DFT results

## rhombohedral HfPbO3 (R3c)
r2SCAN+rVV10 results
crystallographic density Dx: 10.27 g/cm3
energy relative to competing phases: 11 meV atom⁻¹
E_coh: 6.48 eV/atom

## BeB31ON31 (R3m), (01-12) surface
r²SCAN results
surface formation energy: 2.83 J/m^2

## orthorhombic Zn12Cd17Rh27V6Ge (Fmm2)
r²SCAN results
shear elastic modulus: 42 GPa
Young's modulus: 113 GPa

## Ge6Si65Sb4 (R3)
HSE06 results
magnetic moment per atom: 0.00 μB/atom

## orthorhombic P4S3 (Pnma)
r2SCAN+rVV10 results
magnetic moment per atom: 0.00 μB/atom

## monoclinic LuGdRb2O4 (P2/m), (111)-oriented surface
r2SCAN+rVV10 results
surface formation energy: 0.72 J/m^2

## monoclinic WInO4F (C2/c), H(i)
the study of a defect (r2SCAN, against HSE06's band edges, with one trapped carrier's self-interaction removed) results
defect formation energy at mid-gap under the most favorable growth conditions: 0.03 eV

## monoclinic Si9O2N6 (P21)
r²SCAN results
crystallographic density Dx: 2.60 g/cm3
energy relative to competing phases: 56 meV atom⁻¹
E_coh: 5.78 eV/atom